Pb2SeTe (space group R-3m), (11-20) surface, 6.8 Å film
functional: DFT-PBE
mean nearest-neighbour (NN) spacing: 3.077 Å
z_max − z_min of the slab's atomic positions: 4.647 Å
smallest interatomic separation: 3.014 Å